Crystal	Symmetry	Method	Remark	Net moment [μB per atom]
CsRb2AuBr4	I4/mmm	r2SCAN+rVV10	-	0.00
Na<sub>2</sub>CoSe<sub>2</sub>	#72	r²SCAN	-	0.00
Co$_{3}$Na$_{3}$Te$_{2}$O$_{12}$	P-1, #2	r2SCAN+rVV10	the magnetic order is undecided	0.20
GaMnSr$_{2}$O$_{5}$	Pmn2$_{1}$, #31	r²SCAN	-	0.00
MnMg$_{2}$PBr$_{3}$	P3m1, #156	r²SCAN	-	0.00
MoTaN$_{2}$	P6$_{3}$/mmc, #194	GGA-PBE	-	0.00
Cr3ZnC	R-3m	r²SCAN	-	0.00
UY$_{2}$N$_{3}$	Immm, #71	r²SCAN	-	0.00
BeLi$_{4}$B$_{2}$N$_{4}$	P2, #3	r²SCAN	-	0.00
SnCd$_{3}$As$_{2}$Te$_{2}$	Pmc2$_{1}$, #26	GGA-PBEsol	-	0.00
Pt$_{6}$Si$_{2}$B	P-62m, #189	r²SCAN	-	0.00
BaMnO2	Pna21	r2SCAN+U	-	0.00
BHS	Cc, #9	r²SCAN	-	0.00
SnHg$_{2}$Se$_{4}$	P-42m, #111	r2SCAN+rVV10	-	0.00
TcReBr$_{8}$	Pc, #7	r2SCAN+rVV10	-	0.00
Cr$_{5}$As$_{3}$	Pnma, #62	r2SCAN+rVV10	the magnetic order is undecided	0.46
pyrite FeS2	Pa-3	GGA-PBE	-	0.00
anti-Ruddlesden–Popper Ca$_{4}$As$_{2}$O	-	GGA-PBE	-	0.00
Cs$_{3}$P$_{7}$	R3, #146	HSEsol	-	0.00
LiNiB	P21/c	r²SCAN	-	0.00
trirutile VTa$_{2}$O$_{6}$	-	HSE	-	0.00
BiSCl	Pnma, #62	r²SCAN	-	0.00
Mn2HF3	Amm2	r2SCAN+U	-	0.00
Cu$_{3}$Pt$_{2}$Sr	P6/mmm, #191	r²SCAN	-	0.00
TaCoBa$_{2}$O$_{6}$	I4/mmm, #139	r2SCAN+U	-	0.00
Al$_{2}$CeLaO$_{6}$	R32, #155	r2SCAN+U	the magnetic order is undecided	0.10
RhMg$_{3}$	P-1, #2	GGA-PBEsol	-	0.00
NaBC$_{5}$	Pm, #6	r²SCAN	-	0.00
KPt2Cd4	P4/mmm	r²SCAN	-	0.00
InK$_{4}$Br$_{5}$	I4/m, #87	HSEsol	-	0.00
AgZnVS4	I-4	r2SCAN+rVV10	-	0.00
CuLuSrSe$_{3}$	Cmcm, #63	r²SCAN	-	0.00